Calculated properties

When La on Ba's site in double perovskite Ba2ScTaO6 (Fm-3m) is calculated with r²SCAN with HSE06 band edges (remark: further charges may be stable), the number of unpaired electrons in the +1 charge state is 0.00 and the number of unpaired electrons in the 0 charge state is 1.

We ran r²SCAN with HSE06 band edges on interstitial Fe in wurtzite GaN (P63mc) and found that its number of unpaired electrons in the +3 charge state is 5, its number of unpaired electrons in the +2 charge state is 4, its number of unpaired electrons in the +1 charge state is 3 and its number of unpaired electrons in the 0 charge state is 2.

When the palladium interstitial ($\mathrm{Pd_{i}}$) in C (Fd-3m) is calculated with r²SCAN with HSE06 band edges, the number of unpaired electrons in the +2 charge state is 0.00, the number of unpaired electrons in the +1 charge state is 1, the number of unpaired electrons in the 0 charge state is 0.00 and the number of unpaired electrons in the -1 charge state is 1.

We ran r²SCAN+rVV10 with HSE06 band edges on a nitrogen-on-sulfur substitution ($\mathrm{N_{S}}$) in CsDyS$_4$ (P4/nbm) (remark: further charges may be stable) and found that its number of unpaired electrons in the 0 charge state is 1 and its number of unpaired electrons in the -1 charge state is 0.00.

When the nickel interstitial ($\mathrm{Ni_{i}}$) in InAs is calculated with r²SCAN+rVV10 with HSE06 band edges (remark: further charges may be stable), the number of unpaired electrons in the +1 charge state is 1.

We ran r²SCAN with HSE06 band edges on N on O's site in MgSeO4 (Pnma) (site 4c at 0.12 0.25 0.79) and found that its number of unpaired electrons in the +3 charge state is 0.00, its number of unpaired electrons in the +2 charge state is 1, its number of unpaired electrons in the +1 charge state is 0.00, its number of unpaired electrons in the 0 charge state is 1 and its number of unpaired electrons in the -1 charge state is 0.00.

When a missing arsenic atom ($\mathrm{v_{As}}$) in chalcopyrite ZnSiAs$_2$ is calculated with r²SCAN with HSE06 band edges, the number of unpaired electrons in the +1 charge state is 0.00, the number of unpaired electrons in the 0 charge state is 1, the number of unpaired electrons in the -1 charge state is 0.00, the number of unpaired electrons in the -2 charge state is 1 and the number of unpaired electrons in the -3 charge state is 0.00.

We ran r²SCAN with HSE06 band edges on Si vacancy in Ag2CdSiSe2S2 (C2) and found that its number of unpaired electrons in the +2 charge state is 0.00, its number of unpaired electrons in the +1 charge state is 1, its number of unpaired electrons in the 0 charge state is 0.00, its number of unpaired electrons in the -1 charge state is 1 and its number of unpaired electrons in the -2 charge state is 0.00.

We ran r²SCAN with HSE06 band edges on a manganese-on-antimony substitution ($\mathrm{Mn_{Sb}}$) in double perovskite Sr$_2$YSbO$_6$ and found that its number of unpaired electrons in the -1 charge state is 3, its number of unpaired electrons in the -2 charge state is 4 and its number of unpaired electrons in the -3 charge state is 5.

We ran r²SCAN with HSE06 band edges on a nitrogen-on-oxygen substitution ($\mathrm{N_{O}}$) in Cd$_2$(SO$_4$)(OH)$_2$ (C2/c) (Wyckoff site 8f, x = 0.11, y = 0.42, z = 0.41) and found that its number of unpaired electrons in the +1 charge state is 2, its number of unpaired electrons in the 0 charge state is 1 and its number of unpaired electrons in the -1 charge state is 0.00.

When a tin-on-indium substitution ($\mathrm{Sn_{In}}$) in In$_2$GeS$_4$ (Pnma) (Wyck. 4c, x/a = 0.07, y/b = 0.25, z/c = 0.1) is calculated with r²SCAN with HSE06 band edges, the number of unpaired electrons in the +1 charge state is 0.00, the number of unpaired electrons in the 0 charge state is 1 and the number of unpaired electrons in the -1 charge state is 0.00.

When a scandium-on-aluminum substitution ($\mathrm{Sc_{Al}}$) in α-Al$_2$O$_3$ (R-3c) is calculated with r²SCAN with HSE06 band edges, the number of unpaired electrons in the 0 charge state is 0.00 and the number of unpaired electrons in the -1 charge state is 1.

When a germanium-on-phosphorus substitution ($\mathrm{Ge_{P}}$) in Ba$_3$Si$_4$P$_6$ (P2$_1$/m) (Wyckoff 2e, x = 0.1, y = 0.25, z = 0.41) is calculated with r²SCAN with HSE06 band edges, the number of unpaired electrons in the +1 charge state is 0.00, the number of unpaired electrons in the 0 charge state is 1 and the number of unpaired electrons in the -1 charge state is 0.00.

When a native rubidium interstitial ($\mathrm{Rb_{i}}$) in CsRb$_2$CdH$_5$ (I4/mcm) is calculated with r²SCAN with HSE06 band edges, the number of unpaired electrons in the +1 charge state is 0.00 and the number of unpaired electrons in the 0 charge state is 1.

We ran r²SCAN with HSE06 band edges on Cl on O's site in GaVO4 (Cmcm) (site 8f at 0 0.24 0.03) (remark: further charges may be stable) and found that its number of unpaired electrons in the +1 charge state is 0.00 and its number of unpaired electrons in the 0 charge state is 1.

When a missing cesium atom ($\mathrm{v_{Cs}}$) in CsK$_2$Ho(PO$_4$)$_2$ (P-3m1) is calculated with r²SCAN with HSE06 band edges (remark: further charges may be stable), the number of unpaired electrons in the 0 charge state is 1 and the number of unpaired electrons in the -1 charge state is 0.00.

When a native selenium interstitial ($\mathrm{Se_{i}}$) in příbramite (CuSbSe$_2$) is calculated with r²SCAN+rVV10 with HSE06 band edges, the number of unpaired electrons in the +1 charge state is 1, the number of unpaired electrons in the 0 charge state is 0.00 and the number of unpaired electrons in the -2 charge state is 0.00.

When a nitrogen-on-oxygen substitution ($\mathrm{N_{O}}$) in Li$_2$W$_2$O$_7$ (P-1) (on the 2i (0.05, 0.11, 0.63) site) is calculated with r²SCAN with HSE06 band edges, the number of unpaired electrons in the +3 charge state is 0.00, the number of unpaired electrons in the +2 charge state is 1, the number of unpaired electrons in the +1 charge state is 0.00, the number of unpaired electrons in the 0 charge state is 1 and the number of unpaired electrons in the -1 charge state is 0.00.

We ran r²SCAN+rVV10 with HSE06 band edges on a tin-on-antimony substitution ($\mathrm{Sn_{Sb}}$) in Ca$_5$Al$_2$Sb$_6$ (Pbam) (site multiplicity 4, Wyckoff letter h, frac. coords 0.02 0.4 0.5) and found that its number of unpaired electrons in the 0 charge state is 1 and its number of unpaired electrons in the -1 charge state is 0.00.

We ran r²SCAN with HSE06 band edges on C on O's site in ZnGaON (Pca21) and found that its number of unpaired electrons in the +3 charge state is 1, its number of unpaired electrons in the +1 charge state is 3, its number of unpaired electrons in the 0 charge state is 2, its number of unpaired electrons in the -1 charge state is 1 and its number of unpaired electrons in the -2 charge state is 0.00.

When a silicon-on-phosphorus substitution ($\mathrm{Si_{P}}$) in Sr$_3$P$_4$ (Fdd2) (16b position, fractional coordinates 0.08, 0.5, 1.0) is calculated with r²SCAN+rVV10 with HSE06 band edges, the number of unpaired electrons in the +1 charge state is 0.00, the number of unpaired electrons in the 0 charge state is 1 and the number of unpaired electrons in the -1 charge state is 0.00.

When Zn vacancy in Sr3ZnPdO6 (R-3c) is calculated with r²SCAN with HSE06 band edges, the number of unpaired electrons in the +1 charge state is 1, the number of unpaired electrons in the 0 charge state is 0.00, the number of unpaired electrons in the -1 charge state is 1 and the number of unpaired electrons in the -2 charge state is 0.00.

We ran r²SCAN with HSE06 band edges on a missing hafnium atom ($\mathrm{v_{Hf}}$) in ordered CaHf$_{0.5}$Zr$_{0.5}$O$_3$ (P2$_1$/c) and found that its number of unpaired electrons in the +4 charge state is 2, its number of unpaired electrons in the +3 charge state is 1, its number of unpaired electrons in the +2 charge state is 0.00, its number of unpaired electrons in the 0 charge state is 0.00 and its number of unpaired electrons in the -4 charge state is 0.00.

We ran r²SCAN with HSE06 band edges on an arsenic antisite on the gallium site ($\mathrm{As_{Ga}}$) in ordered GaSb$_{0.125}$As$_{0.875}$ (F-43m) (Wyckoff 16e, x = 0.13, y = 0.13, z = 0.13) (remark: further charges may be stable) and found that its number of unpaired electrons in the +2 charge state is 0.00, its number of unpaired electrons in the +1 charge state is 1 and its number of unpaired electrons in the 0 charge state is 0.00.

We ran r²SCAN with HSE06 band edges on a missing cobalt atom ($\mathrm{v_{Co}}$) in calcium-ferrite-type CaCo$_2$O$_4$ (Wyck. 4c, x/a = 0.06, y/b = 0.25, z/c = 0.39) (remark: further charges may be stable) and found that its number of unpaired electrons in the 0 charge state is 3, its number of unpaired electrons in the -1 charge state is 2, its number of unpaired electrons in the -2 charge state is 1 and its number of unpaired electrons in the -3 charge state is 0.00.

We ran r²SCAN with HSE06 band edges on interstitial Cu in Cu2WO4 (P-1) and found that its number of unpaired electrons in the +1 charge state is 0.00 and its number of unpaired electrons in the 0 charge state is 1.

When a missing germanium atom ($\mathrm{v_{Ge}}$) in AgGeSbO$_5$ (C2/c) is calculated with r²SCAN with HSE06 band edges, the number of unpaired electrons in the -1 charge state is 3 and the number of unpaired electrons in the -2 charge state is 2.

We ran r²SCAN with HSE06 band edges on a lanthanum-on-strontium substitution ($\mathrm{La_{Sr}}$) in Sr$_2$V$_2$O$_7$ (C2/m) and found that its number of unpaired electrons in the +1 charge state is 0.00 and its number of unpaired electrons in the 0 charge state is 1.

When a missing selenium atom ($\mathrm{v_{Se}}$) in ordered CuGaSe$_{0.5}$S$_{1.5}$ (C2) is calculated with r²SCAN with HSE06 band edges, the number of unpaired electrons in the +2 charge state is 0.00, the number of unpaired electrons in the 0 charge state is 0.00, the number of unpaired electrons in the -1 charge state is 1 and the number of unpaired electrons in the -2 charge state is 0.00.

When a barium antisite on the calcium site ($\mathrm{Ba_{Ca}}$) in Ba$_3$Ca$_2$Si$_2$N$_6$ (C2/c) is calculated with r²SCAN with HSE06 band edges, the number of unpaired electrons in the +1 charge state is 1, the number of unpaired electrons in the 0 charge state is 0.00 and the number of unpaired electrons in the -1 charge state is 1.

We ran r²SCAN with HSE06 band edges on a missing strontium atom ($\mathrm{v_{Sr}}$) in SrSnTeO$_6$ (P312) and found that its number of unpaired electrons in the -1 charge state is 1 and its number of unpaired electrons in the -2 charge state is 0.00.

We ran r²SCAN+rVV10 with HSE06 band edges on a missing mercury atom ($\mathrm{v_{Hg}}$) in ordered Hg$_{0.25}$Cd$_{0.75}$Se (P-43m) and found that its number of unpaired electrons in the +2 charge state is 0.00, its number of unpaired electrons in the -1 charge state is 1 and its number of unpaired electrons in the -2 charge state is 0.00.